wurtzite Ga0.75Sc0.25N with Al on 33.3% of the cation sites, stress-free, one quasi-random Ga20Al16Sc12N48 cell, uniform polarization reversal through the layered hexagonal structure by DFT (PBEsol) (remark: not checked against measurements) -> switching barrier 180.9 meV per formula unit, energy of the reversed state relative to the start, with the dopants left in place 2.1 meV per formula unit
Sc-doped wurtzite AlN with Sc on 41.7% of cation sites, (0001) film at -3% biaxial strain, one quasi-random Al28Sc20N48 cell, uniform polarization reversal through the layered hexagonal structure by DFT (PBEsol) (remark: not checked against measurements) -> switching barrier 337.2 meV per formula unit, energy of the reversed state relative to the start, with the dopants left in place -2.4 meV per formula unit
ZrO2 (polar orthorhombic Pca2₁) doped with Ba on 3.12% of the cation sublattice and charge-balanced by vacancies on 1.56% of O sites, (001) film at +3% biaxial strain, one quasi-random Zr31BaO63 cell, uniform polarization reversal with the polar and spacer layers swapping roles by HSE06 on r²SCAN+rVV10 geometries (remark: not checked against measurements; the path passes a structure below both polar states; may be too low, as this method's own top may lie elsewhere) -> switching barrier 8.3 meV per formula unit
Pca2_1 ZrO2:(Y,Ti) with 6.25% Y and 3.12% Ti on the cation sublattice and 1.56% charge-compensating V_O on the O sublattice, stress-free, one quasi-random Zr29Y2TiO63 cell, lowest unconstrained path found for polarization reversal in 32 formula units by DFT (PBEsol) (remark: not checked against measurements) -> switching barrier 16.1 meV per formula unit
B-doped wurtzite Al0.75Sc0.25N with B on 8.33% of cation sites, (0001) film at +3% biaxial strain, one quasi-random Al32Sc12B4N48 cell, lowest unconstrained path found for polarization reversal in 48 formula units by DFT (r2SCAN) (remark: not checked against measurements) -> switching barrier 44.4 meV per formula unit
polar orthorhombic Hf0.5Zr0.5O2 (space group 29) with a cation-site Ti fraction of 18.8%, stress-free, one quasi-random Hf13Zr13Ti6O64 cell, lowest unconstrained path found for polarization reversal in 32 formula units by r²SCAN+rVV10 (remark: not checked against measurements) -> switching barrier 25.8 meV per formula unit
polar orthorhombic (Pca21) HfO2 with Mg on 3.12% of the cation sites and compensating vacancies on 1.56% of the O sites, (111) film at +3% biaxial strain, one quasi-random Hf31MgO63 cell, uniform polarization reversal with the polar and spacer layers swapping roles by DFT (r2SCAN) (remark: not checked against measurements; another path to the same state is lower) -> switching barrier 25.9 meV per formula unit
polar Pca2₁ orthorhombic HfO2, (111) film at -1% biaxial strain, uniform polarization reversal through the tetragonal structure by DFT-LDA (remark: not checked against measurements) -> switching barrier 77.5 meV per formula unit, spontaneous polarization (half the charge switched along c) 58.8 μC/cm²